Task: estimate the HSE result for WCs3H8 (I-42m).
Answer: maximum absolute site-projected moment within W spheres 0.29 μ_B

Task: estimate the HSE result for ScZrMoO6 (P42nm).
Answer: maximum absolute site-projected moment within Mo spheres 0.53 μ_B

Q: What does HSE give for MgCuF4 (I4/mcm)?
A: The maximum absolute site-projected moment within Cu spheres is 0.82 μ_B.

Q: What does HSE give for Ti4CuSe8 (F-43m)?
A: The maximum absolute site-projected moment within Ti spheres is 0.23 μ_B.

Q: What does HSE give for CdIrF6 (R-3)?
A: The maximum absolute site-projected moment within Ir spheres is 0.55 μ_B.

Q: What does HSE give for MgNb4VO12 (P1)?
A: The maximum absolute site-projected moment within V spheres is 2.08 μ_B.

Q: What does HSE give for Rb3CrCl6 (R-3c)?
A: The maximum absolute site-projected moment within Cr spheres is 2.78 μ_B.

Task: estimate the HSE result for ZnNiPdO4 (Imma).
Answer: maximum absolute site-projected moment within Ni spheres 1.70 μ_B

Task: estimate the HSE result for C2N3S3 (P21/c).
Answer: maximum absolute site-projected moment within N spheres 0.31 μ_B

Q: What does HSE give for UTl2KCl6 (C2/m)?
A: The maximum absolute site-projected moment within U spheres is 2.71 μ_B.

Task: estimate the HSE result for Hg2BaF8 (I422).
Answer: maximum absolute site-projected moment within Hg spheres 0.35 μ_B and maximum absolute site-projected moment within F spheres 0.17 μ_B

Q: What does HSE give for AuNiF6 (R-3)?
A: The maximum absolute site-projected moment within Ni spheres is 1.69 μ_B, the maximum absolute site-projected moment within Au spheres is 0.39 μ_B and the maximum absolute site-projected moment within F spheres is 0.16 μ_B.

Q: What does HSE give for MgNiO2H2Cl2 (P3m1)?
A: The maximum absolute site-projected moment within Ni spheres is 1.70 μ_B and the maximum absolute site-projected moment within Cl spheres is 0.11 μ_B.

Task: estimate the HSE result for WTbBa2O6 (C2/m) (remark: 4f moments left out).
Answer: maximum absolute site-projected moment within W spheres 0.40 μ_B

Task: estimate the HSE result for MoP2O7 (C2/c).
Answer: maximum absolute site-projected moment within Mo spheres 1.11 μ_B

Q: What does HSE give for TiIn2Cl5 (Cm)?
A: The maximum absolute site-projected moment within Ti spheres is 0.80 μ_B.